Computed values

At the PBE level, monoclinic NiSnTa2O8 [C2/m, no. 12] shows an average nearest-neighbor distance at the 4-coordinate Ta site of 1.876 Å.